Computed values

crystal	space group	system	method	remark	result
SiO2	No. 21	-	r2SCAN meta-GGA	signs depend on the cell's orientation	e14 coefficient 0.00 C/m2; e25 coefficient -0.02 C/m2; e36 coefficient 0.00 C/m2
KOH	No. 14	electron carriers	r²SCAN+SOC	-	S at carrier concentration 1e+18 cm⁻³ and T = 600 K -485 μV/K; S at carrier concentration 1e+19 cm⁻³ and T = 600 K -289 μV/K; S at carrier concentration 1e+20 cm⁻³ and T = 600 K -117 μV/K
MgNb2O6	C2/m	holes	r²SCAN+SOC	-	(S²σ/τ)_max at T = 300 K 29 ×10¹⁰ W/(m K² s); (S²σ/τ)_max at T = 600 K 44 ×10¹⁰ W/(m K² s); (S²σ/τ)_max at T = 900 K 46 ×10¹⁰ W/(m K² s)
ordered Cd0.125Zn0.875Se	No. 216	-	r2SCAN meta-GGA	-	slope of E_g(T) at T = 300 K -0.37 meV/K; ΔE_g(ZPR) -77 meV; band gap renormalization at 300 K -155 meV; band gap shift ΔE_g at 300 K relative to 0 K -78 meV; average high-frequency dielectric constant ε_∞ 6.40
AgAuTe4	P2/c	holes	r²SCAN+SOC	The undoped crystal's own electrons and holes change the coefficient by 10 μV/K or more up to 10²⁰ per cm³ at 300 K, up to 10²⁰ at 600 K and up to 10²⁰ at 900 K, and the second set's often at heavier doping and lower temperature too. Those values, of which some even have their sign reversed, hang on the overlap, and on giving electrons and holes the same relaxation time. r2SCAN can close a real gap. HSE06 gives these bands a gap of 0.05 eV	S at carrier concentration 1e+18 cm⁻³ and T = 600 K -5 μV/K; S at carrier concentration 1e+19 cm⁻³ and T = 600 K 4 μV/K; S at carrier concentration 1e+20 cm⁻³ and T = 600 K 77 μV/K; S at carrier concentration 1e+21 cm⁻³ and T = 600 K 75 μV/K
Sr2Au3ZnGe4 (strontium gold zinc germanide)	No. 115	-	r2SCAN meta-GGA	-	Drude plasma frequency 4.7 eV; rms Fermi velocity 0.74 ×10⁶ m/s; total density of states at E_F (spin up + spin down) 0.33 per eV per atom; total e–ph coupling constant 0.61; electron–phonon transport coupling constant λ_tr 0.58; phonon energy ħω where cumulative λ_tr(ω) reaches λ_tr/2 8.2 meV
Hg3SeS2	No. 9	-	r²SCAN+SOC	The undoped crystal's own electrons and holes change the coefficient by 10 μV/K or more up to 10¹⁹ per cm³ at 300 K, up to 10²⁰ at 600 K and up to 10²⁰ at 900 K, and the second set's often at heavier doping and lower temperature too. Those values, of which some even have their sign reversed, hang on the overlap, and on giving electrons and holes the same relaxation time. r2SCAN can close a real gap	σ/τ (undoped, best-conducting axis, 300 K) 0.95 ×10¹⁸ per Ω m s; σ/τ (undoped, best-conducting axis, 600 K) 2.3 ×10¹⁸ per Ω m s; σ/τ (undoped, best-conducting axis, 900 K) 4.1 ×10¹⁸ per Ω m s; σ_2/τ (undoped, 300 K) 0.90 ×10¹⁸ per Ω m s; σ_2/τ (undoped, 600 K) 2.3 ×10¹⁸ per Ω m s; σ_2/τ (undoped, 900 K) 4.0 ×10¹⁸ per Ω m s
ZrCuGe2	P4/nmm	-	r2SCAN meta-GGA	-	rms Fermi velocity 0.58 ×10⁶ m/s; electron–phonon coupling-weighted log-average phonon energy ħω_log 19 meV; coupling-weighted RMS phonon energy 21 meV; product λ⟨ω²⟩ of electron-phonon coupling strength and mean-square phonon energy 190 meV²; λ-weighted median phonon energy 20 meV; maximum phonon energy 32 meV